{"compound": "wurtzite GaN", "space_group": "P63mc", "system": "vacancy of N next to interstitial H, charge 0", "method": "r²SCAN", "remark": "such values missed their lab check", "initial-state contribution to the N 1s XPS binding-energy shift from the pristine crystal, averaged over 4 atoms 2.9 Å from the defect centre [eV]": 0.05, "N 1s initial-state CLS (binding-energy scale, perfect-crystal reference) of one atom at a distance of 3.1 Å from the defect centre [eV]": 0.12, "initial-state contribution to the N 1s XPS binding-energy shift from the pristine crystal, averaged over 2 atoms 3.2 Å from the defect centre [eV]": 0.28, "initial-state contribution to the N 1s XPS binding-energy shift from the pristine crystal, averaged over 2 atoms 3.3 Å from the defect centre [eV]": 0.06, "initial-state contribution to the N 1s XPS binding-energy shift from the pristine crystal, averaged over 2 atoms 3.7 Å from the defect centre [eV]": -0.16, "N 1s initial-state CLS (binding-energy scale, perfect-crystal reference) of one atom at a distance of 3.9 Å from the defect centre [eV]": -0.30}
{"compound": "surface reaction CH3CH* → CH3* + CH* on the N termination of ε-phase TaN(10-11)", "method": "rev-vdW-DF2", "stretched C–C distance of the dissociating bond in the transition state [angstrom]": 2.04, "ν_imag of the transition state (magnitude, slab frozen) [cm-1]": 510, "Bader charge on the adsorbate in the transition state (net) [e]": -1.07, "zero-point energy contribution to the forward activation barrier [eV]": -0.07}
{"compound": "gas-phase dissociation GaMe(OH)2 → Ga(OH)2 + CH3", "method": "B2GP-PLYP-D3(BJ)//ωB97X-D3(BJ)", "remark": "not checked against measurements", "dissociation energy at 0 K [eV]": 3.20}
{"compound": "gallium arsenide", "space_group": "#216", "system": "arsenic recoil atom, E_recoil = 14.3 eV, single run, T = 0 K, N = 144 atoms, CN = 4 (Ga), PKA direction [0.75 0.4 1], 54° off the PKA→Ga bond vector, impact parameter b = 1.3 Å to As 3.8 Å ahead", "method": "r2SCAN molecular dynamics", "number of As lattice sites left unoccupied": 0.00, "number of Ga lattice sites left unoccupied": 0.00, "number of displaced atoms remaining (interstitial, off-site or antisite)": 2, "number of same-species replacements": 1, "final PKA distance d_final from its starting site [angstrom]": 4.0}
{"compound": "CH3NC adsorbed on Ru(0001)", "method": "RPBE//rev-vdW-DF2", "remark": "the same calculation in rev-vdW-DF2 missed its lab check", "formation energy taking CH4(g), NH3(g) and H2(g) as reference states [eV]": 2.93}
{"compound": "the reaction SiO* → O* + Si* on Si-terminated Mo5Si3(110)", "method": "harmonic transition-state theory on optB88-vdW//rev-vdW-DF2", "remark": "the same calculation in rev-vdW-DF2 missed its lab check on barriers", "log10 of the forward rate coefficient in s⁻¹ at 200 °C": 8.2, "log10 of the forward rate coefficient in s⁻¹ at 300 °C": 9.0, "log10 of the forward rate coefficient in s⁻¹ at 400 °C": 9.6, "log10(k_rev/s⁻¹) at 300 °C, per site at unit coverages": 8.0, "log10 of the fraction of gas-phase collisions with the surface that lead to reaction at 300 °C": 0.0}
{"compound": "bare NiAl(110)", "system": "intact adsorbed AlMe3, coverage 1.08 per nm²", "method": "r2SCAN on r2SCAN+rVV10 geometries", "work function after adsorption [eV]": 4.69}
{"compound": "hafnium silicate", "space_group": "#141", "system": "B_Si-H_i associate, charge 0, C1 symmetry, local vibrational mode: the highest of 4, mainly a stretch of O-H", "method": "r²SCAN", "ν_anh(0→1) of the uncoupled mode [cm-1]": 3464, "anharmonic first-overtone frequency [cm-1]": 6736, "ν_anh(0→1) with D replacing H [cm-1]": 2558, "frequency ratio r = ω_H/ωD including anharmonicity": 1.354, "percentage change in wavenumber from harmonic to anharmonic [%]": -5.0}
{"compound": "freestanding ZrO2 membrane with (001) faces and 4 cation layers, derived from the tetragonal P42/nmc polymorph", "system": "indexed with a = 3.6 Å, b = 3.6 Å, c = 5.2 Å, slab cell relaxed in plane, per-area values normalized to the as-cut area, no adsorbates", "method": "one-shot HSE06 on r2SCAN+rVV10 orbitals and geometries", "remark": "not checked against measurements; the film left that phase as it relaxed, and what it became depends on the search; the k-mesh can miss a band edge", "VBM depth below the mean vacuum level of the two faces [eV]": 9.18, "Eea averaged over the two sides [eV]": 3.39, "theoretical energy band gap (counting any surface states) [eV]": 5.79}
{"compound": "reaction 2 Ru(acac)2(CO)2(g) + 8 H2(g) + 3 SiH4(g) → Ru2Si3(s) + 10 C2H4(g) + 4 CO(g) + 8 H2O(g)", "system": "acac: acetylacetonate", "method": "ωB97M-V with measured sublimation enthalpies and rev-vdW-DF2's formation energy of the solid", "remark": "this method missed its lab check", "ΔH_rxn(298 K) [eV]": -0.58}
{"compound": "cleavage of the Ge–Si bond by aqueous F⁻ in the GeH(GeH3)2-SiH3 cluster model of SiGe", "system": "microsolvated by 3 additional H2O, c(etchant) = 1 mol/L, direct path without an adduct", "method": "r2SCAN-D4/SMD//B3LYP-D4", "remark": "this method missed its lab check", "reactant-complex free energy at 25 °C, referenced to the free reactants [kJ mol⁻¹]": 31.1, "Gibbs energy of the first intermediate relative to the separated reactants (with the bond broken and a new group on the center, 25 °C) [kJ/mol]": 170.0, "Gibbs free energy change at 25 °C from the separated reactants to the second intermediate, with the bond broken and a new group bonded to the central atom [kJ mol⁻¹]": 172.0, "ΔG(TS3, H transfer) vs. separated reactants at 25 °C [kJ mol⁻¹]": 168.5, "ΔG(separated reactants → product complex) at 25 °C [kJ mol⁻¹]": 68.0}
{"compound": "substitutional fluorine impurity (F_O) in low-density (5.24 g cm⁻³) amorphous InGaZnO4", "system": "for EF at the conduction band minimum and ½F2 and ½O2 reservoirs, at the oxygen site formerly bound to zinc at 1.99 and 2.00 Å and indium at 2.05 and 2.16 Å", "method": "HSE", "remark": "a learned potential made the glass; not checked against measurements; one site in one model", "E_form, charge state +1 [eV]": -0.49}
{"compound": "product complex of the gas-phase reaction MoOCl4 + Si(OCH3)(OSiH3)3 → MoO(OSi(OSiH3)3)Cl3 + CH3Cl", "system": "singlet; second reactant: a molecular model of a methoxy group; surface modeled: silica", "method": "ωB97X-D3(BJ)", "molybdenum–chlorine distance for the bond that the reaction cleaves [angstrom]": 2.98, "MBO(Mo–Cl) for the bond broken during the reaction": 0.29, "carbon–oxygen distance for the bond that the reaction cleaves [angstrom]": 3.26, "MBO(C–O) for the bond broken during the reaction": 0.00, "r_Mo–O (bond formed during the reaction) [angstrom]": 1.83, "Mayer bond order (MBO) of the Mo–O bond created during the reaction": 0.97}
{"compound": "the aqueous cleavage of the Si-N bond of Si(NH2)3-NHSiH3 (a cluster model of silicon nitride) by water (helped by ethylenediamine)", "system": "3 further explicit waters, etchant at 1 mol/L, associative path", "method": "ωB97M-V/SMD//B3LYP-D4", "remark": "this method missed its lab check", "product complex (PC) electronic energy relative to infinitely separated reactants [kJ mol⁻¹]": -69.9}
{"compound": "amorphous indium gallium zinc oxide with an atomic ratio of In:Ga:Zn = 5:1:3", "system": "In atom (bonded to 5 O at 2.06 to 2.53 Å), melt-quench model no. 2, without defects", "method": "r²SCAN", "remark": "such values missed their lab check, which had only other elements; a learned potential made the glass", "¹¹⁵In C_Q [MHz]": 279, "EFG asymmetry parameter η": 0.44}
{"compound": "In-Ga-O in the amorphous phase (In:Ga at. ratio 1:2)", "system": "O atom (bonded to 3 In and 1 Ga; 3.35 Å from the defect) at an O vacancy (charge 0; the missing O was bonded to 2 In and 2 Ga; nearest metals Ga at 1.5 Å, In at 1.9 Å, In at 2.3 Å, Ga at 2.5 Å and Ga at 3.4 Å)", "method": "HSE06 on r2SCAN geometries", "remark": "such values missed their lab check; a learned potential made the glass", "C_Q(¹⁷O) [MHz]": -2.48}
{"compound": "pseudomorphic Ti on Os(0001)", "system": "3 monolayers", "method": "r2SCAN+rVV10", "work function, φ [eV]": 4.41, "shortest distance between the first layer and substrate Os atoms [angstrom]": 2.65, "size of the outermost atomic layer's Hirshfeld spin moment, per atom [μB]": 1.06, "Ed − EF of the surface layer [eV]": 1.33}
{"compound": "OH/H-terminated Si(100)-(2×1) (one of each per dimer, all OH on the same side of the dimer row)", "system": "C atom (in C2H6N; bonded to 3 H and N; one of 2 alike) of reacted Sn(NMe2)4 (split into C6H19N3Sn (with H from the slab, on Si) and C2H6N (on Si)), adsorption density 0.85 nm⁻²", "method": "r2SCAN ΔSCF on r2SCAN+rVV10 geometries", "remark": "its lab check passed, but had no case like this; other products may be lower", "EB(C 1s) (adsorbate-free surface E_vac = 0, calibrated to one experimental line) [eV]": 289.98}
{"compound": "the reaction Ti(CH3CH(CH3)O)4(g) + Si2H6(g) → TiSi2(s) + 4 CH3C(CH3)O(g) + 5 H2(g)", "method": "RPBE//rev-vdW-DF2", "remark": "this method missed its lab check, putting depositions too far uphill", "reaction energy from total electronic energies [eV]": 4.27, "reaction free energy ΔG(T = 200 °C, pi = 1 bar for each gas) [eV]": -1.17, "reaction free energy ΔG(T = 300 °C, pi = 1 bar for each gas) [eV]": -2.14, "reaction free energy ΔG(T = 400 °C, pi = 1 bar for each gas) [eV]": -3.11}
{"compound": "tetragonal SrTiO3(001) exposing a bare TiO2 surface plane", "system": "etch step *Ti + *OH + HF(g) → *Ti-F + H2O(g) (HF turning OH into H2O, with its F going to Ti; once the site has reacted with 1 HF), in-plane supercell area: 1.21 nm2", "method": "RPBE//r2SCAN+rVV10", "remark": "not checked against measurements; no saddle was found; the barrier from the intact adsorbed state is unknown", "overall barrier including desorption (largest rise from any state to a later one) [eV]": 0.00}
{"compound": "a shorted capacitor of tetragonal (P4mm) BaTiO3 (001) between SrO-ended SrRuO3(001) electrodes", "system": "17 cation planes thick, ending in TiO2, cubic perovskite SrRuO3 strained to fit the film, abrupt single-domain model, with Al in place of all the outermost cations at its top interface, polarized toward the top interface", "method": "r2SCAN+rVV10", "remark": "not checked against measurements", "OOP polarization at E = 0 for the atomic configuration at the center of the film [μC/cm2]": 34.2, "out-of-plane strain at the film center relative to bulk with the same in-plane lattice parameters [%]": 0.0, "avg. out-of-plane polar cation–anion offset (bulk) [angstrom]": 0.14}
{"compound": "gaseous Cl2O", "system": "name: dichlorine monoxide", "method": "ωB97M-V//ωB97X-D3(BJ)", "energy of the relaxed cation relative to the cation at the neutral geometry [eV]": -0.12, "change in the anion's energy on relaxing from the neutral's geometry (the anion is much stretched) [eV]": -1.50}
{"compound": "amorphous indium gallium zinc oxide with an atomic ratio of In:Ga:Zn = 4:1:1", "system": "O atom (bonded to 1 In, 1 Ga and 2 Zn; 3.58 Å from the defect) at an O vacancy (charge 0; the missing O was bonded to 3 In and 1 Zn; nearest metals In at 1.9 Å, In at 2.0 Å, In at 2.4 Å, Zn at 2.7 Å and Ga at 3.6 Å)", "method": "LAK on r2SCAN geometries", "remark": "such values missed their lab check; a learned potential made the glass; it may ionize in a larger cell", "C_Q(¹⁷O) [MHz]": -2.89}
{"compound": "gaseous triethoxyborane (B(OEt)3)", "system": "B atom (bonded to 3 O), in the isolated-molecule limit", "method": "r2SCAN on r2SCAN+rVV10 geometries", "Q_Bader of B (ground state) [e]": 2.35, "Bader atomic charge q(B) in the core-hole final state, hole charge counted [e]": 2.07}
{"compound": "gas-phase reaction Mg(allyl)2 → Mg(allyl) + allyl", "method": "PBE0-D3(BJ)", "remark": "not checked against measurements", "BDE at 298 K [kJ mol⁻¹]": 204.4, "entropy change of the reaction at 298 K and 1 bar [J/(mol K)]": 169}
{"compound": "gaseous SiH2(SiMe3)", "system": "name: dihydrido(trimethylsilyl)silicon", "method": "ωB97X-D3(BJ)", "zero-point vibrational energy [eV]": 3.461}
{"compound": "dissociation of an isolated CO(OH)2 molecule into C(OH)2 and O⁻ upon capture of a free electron", "system": "parent molecule: carbonic acid", "method": "ωB97M-V//ωB97X-D3(BJ)", "remark": "not checked against measurements", "Eth (thermochemical, 0 K) [eV]": 5.20}
{"compound": "(010) surface of NiSi (indexed in Pnma with b as the shortest axis), initially clean, following adsorption of 14.2 chlorine atoms per nm²", "system": "in-plane supercell area: 1.13 nm2", "method": "r2SCAN+rVV10", "remark": "a rebuilt layer, which a real surface needn't reach; from a provisional projection; the starting surface has a lower form", "initial average ICOHP of the back bonds to nickel and silicon left intact by the modification, for surface silicon that binds 1 of the introduced chlorine atoms [eV]": -2.22, "ICOHP averaged over the intact back bonds from surface Si carrying 1 added Cl to its Ni and Si neighbors, after modification [eV]": -2.10}
{"compound": "intermediate in the gas-phase formation of ZrHF3 and Al(CH3)2F from ZrF4 and AlH(CH3)2 via ligand exchange", "system": "spin singlet, original and newly formed bonds coexisting", "method": "r2SCAN-D4//ωB97X-D3(BJ)", "remark": "not checked against measurements", "ΔH_298 with respect to the isolated reactants [kJ mol⁻¹]": -120.8}
{"compound": "Ga-Zn-O in the amorphous phase (Ga:Zn at. ratio 1:2)", "system": "O atom (bonded to 1 Ga and 2 Zn at 1.84 to 1.99 Å), melt-quench model no. 1, without defects", "method": "r²SCAN", "remark": "such values missed their lab check; a learned potential made the glass", "C_Q(¹⁷O) [MHz]": 3.53, "EFG asymmetry parameter η": 0.49}
{"compound": "rhodium aluminide", "space_group": "#221", "system": "isolated [100] nanowire with a diameter of 1.46 nm, made, 38-atom Al19Rh19 repeat unit", "method": "r²SCAN", "remark": "this method missed its lab check on elements' work functions", "electron work function [eV]": 4.16}
{"compound": "the gas-phase reaction Hf(OMe)4(OH2) → Hf(OMe)4 + H2O", "method": "a collision-limit estimate on ωB97M(2)//PBE0-D3(BJ)", "remark": "not checked against measurements; at the collision or kT/h limit", "maximum possible log10 k∞ at 400 °C, k∞ in s⁻¹": 13.1}